Computed values

* Cr(O₂)F₄ in #2: r2SCAN+rVV10 electrons per atom (filled shells, Cr 3d) 3.7, band centre from the valence band top (filled shells, Cr 3d) -3.90 eV, electrons per atom (filled shells, O 2p) 3.7, band centre from the valence band top (filled shells, O 2p) -4.85 eV, electrons per atom (filled shells, F 2p) 5.5, band centre from the valence band top (filled shells, F 2p) -4.32 eV
* TiNiP in #189: r2SCAN electrons per atom (filled shells, Ti 3d) 3.1, band centre from the Fermi level (filled shells, Ti 3d) -2.63 eV, electrons per atom (filled shells, Ni 3d) 8.8, band centre from the Fermi level (filled shells, Ni 3d) -2.75 eV, electrons per atom (filled shells, P 3p) 3.9, band centre from the Fermi level (filled shells, P 3p) -5.33 eV
* Y₂Rh₃Al₉ in #63: r2SCAN electrons per atom (filled shells, Y 4d) 2.4, band centre from the Fermi level (filled shells, Y 4d) -2.24 eV, electrons per atom (filled shells, Rh 4d) 8.5, band centre from the Fermi level (filled shells, Rh 4d) -2.99 eV, electrons per atom (filled shells, Al 3p) 2.1, band centre from the Fermi level (filled shells, Al 3p) -3.37 eV
* Ca₃ZnGa₃Ge₂ in #189: r2SCAN electrons per atom (filled shells, Zn 3d) 9.9, band centre from the Fermi level (filled shells, Zn 3d) -7.75 eV, electrons per atom (filled shells, Ga 4s) 1.4, band centre from the Fermi level (filled shells, Ga 4s) -6.28 eV, electrons per atom (filled shells, Ga 4p) 2.5, band centre from the Fermi level (filled shells, Ga 4p) -3.20 eV
* CaMgCu in #14: r2SCAN electrons per atom (filled shells, Cu 3d) 9.9, band centre from the Fermi level (filled shells, Cu 3d) -3.04 eV
* Ca₃Cu₄ in #63: r2SCAN electrons per atom (filled shells, Cu 3d) 9.8, band centre from the Fermi level (filled shells, Cu 3d) -3.04 eV
* Ca₂Co₃Ge₅ in #15: r2SCAN electrons per atom (filled shells, Co 3d) 8.0, band centre from the Fermi level (filled shells, Co 3d) -1.65 eV, electrons per atom (filled shells, Ge 4s) 1.5, band centre from the Fermi level (filled shells, Ge 4s) -8.76 eV, electrons per atom (filled shells, Ge 4p) 3.1, band centre from the Fermi level (filled shells, Ge 4p) -3.35 eV
* Ta₂Cr₃Mn in #166: r2SCAN electrons per atom (filled shells, Ta 5d) 4.0, band centre from the Fermi level (filled shells, Ta 5d) -2.42 eV, electrons per atom (filled shells, Cr 3d) 5.2, band centre from the Fermi level (filled shells, Cr 3d) -2.11 eV, electrons per atom (filled shells, Mn 3d) 5.7, band centre from the Fermi level (filled shells, Mn 3d) -2.52 eV
* Sc₃Ni₇Ga₂ in #166: r2SCAN electrons per atom (filled shells, Sc 3d) 1.9, band centre from the Fermi level (filled shells, Sc 3d) -2.28 eV, electrons per atom (filled shells, Ni 3d) 8.8, band centre from the Fermi level (filled shells, Ni 3d) -2.14 eV, electrons per atom (filled shells, Ga 4s) 1.2, band centre from the Fermi level (filled shells, Ga 4s) -7.36 eV
* Ba₂MgAg₃Sb₄ in #115: r2SCAN+rVV10 electrons per atom (filled shells, Ba 5p) 6.0, band centre from the Fermi level (filled shells, Ba 5p) -14.17 eV, electrons per atom (filled shells, Ag 4d) 9.8, band centre from the Fermi level (filled shells, Ag 4d) -5.19 eV, electrons per atom (filled shells, Sb 5s) 1.8, band centre from the Fermi level (filled shells, Sb 5s) -9.52 eV
* La₃Mg₃Pt₂In in #189: r2SCAN electrons per atom (filled shells, La 5d) 2.4, band centre from the Fermi level (filled shells, La 5d) -2.15 eV, electrons per atom (filled shells, La 4f) 0.2, band centre from the Fermi level (filled shells, La 4f) -1.77 eV, electrons per atom (filled shells, Pt 5d) 9.1, band centre from the Fermi level (filled shells, Pt 5d) -3.31 eV
* NiCuBi in P4/nmm: r2SCAN electrons per atom (filled shells, Bi 6p) 3.5, band centre from the Fermi level (filled shells, Bi 6p) -3.67 eV